Simulation summary

| Formula | Space group | System | Functional | Result |
|---|---|---|---|---|
| Ni2Zn3 | I4/mmm | - | DFT (r2SCAN) | bulk modulus B 141 GPa |
| rhombohedral AlFe4Si3 | #146 | - | DFT (r2SCAN) | maximum local magnetic moment 1.57 Bohr magnetons; saturation magnetization 0.70 T; abs(P(EF)) 69 %; energetic preference for ferromagnetism over the lowest-lying alternative ordering 30 meV per magnetic atom |
| orthorhombic TaO4B | #74 | (100)-oriented surface | r2SCAN+rVV10 | surface energy σ 0.71 J/m² |
| ScNi3Cu2 | P213 | (110) surface | DFT (r2SCAN) | surface energy σ 1.98 J/m² |